Computed values

crystal & space group & system & method & remark & result \\
\hline
gold difluoride (AuF2) & Cmce & -2% uniaxial strain along [001] & r²SCAN+D3(BJ) & - & d_max from F to its first coordination shell 2.088 angstrom; mean ε_trans 0.796 % \\
seleninyl fluoride (SeOF2) & Pca21 & at 4 GPa & r²SCAN+D3(BJ) & - & d_max from F to its first coordination shell 1.752 angstrom; volumetric change -14.62 % \\
fluorine (F) & Fmmm & at 2 GPa & HSE06+D3 & doubtful: two programs disagree under rVV10 & d_max from F to its first coordination shell 1.388 angstrom; volumetric change -17.38 % \\
Ca2PF & Pmmn & +1% biaxial strain in the (001) plane & HSE06 & - & d_max from F to its first coordination shell 2.458 angstrom; perpendicular strain ε_⊥ along the (001) normal -0.807 % \\
Rb2VCl3F & Immm & +1.6% uniaxial strain along [001] & HSE06 & not the ground state & d_max from F to its first coordination shell 2.109 angstrom; mean ε_trans -0.171 % \\
chlorotrifluoromethane (CClF3) & Cmc21 & at 8 GPa & HSE06+D3 & - & d_max from F to its first coordination shell 1.330 angstrom; volumetric change -29.98 % \\
CsSnGaF6 & P1 & -3.6% uniaxial strain along [001], other dimensions held & PBEsol & - & d_max from F to its first coordination shell 2.216 angstrom \\
SbNS2F6 & C2/m & at 2 GPa & r²SCAN+D3(BJ) & - & d_max from F to its first coordination shell 1.892 angstrom; volumetric change -8.667 % \\
Br3F & Cmc21 & at 6 GPa & HSE06+D3 & - & d_max from F to its first coordination shell 1.898 angstrom; volumetric change -29.93 % \\
Ca5B3O9F & Cm & at 8 GPa & r2SCAN & - & d_max from F to its first coordination shell 2.356 angstrom; volumetric change -6.935 % \\